DFT results

r²SCAN+rVV10 predicts that the reaction O-H* + HfCp2Me2 → O-Hf(C5H5)Me2* + CpH (HfCp2Me2 = bis(cyclopentadienyl)dimethylhafnium) on methylated a-SiO$_{2}$ (SiOCH model) with 2.8 Si-CH$_{3}$ and 1.4 OH per nm² (1.45 nm² cell) (remark: one patch of a glass that a learned potential made; the slab may have a lower form) has a r(Hf–O) for the bond formed, product structure of 1.95 Å.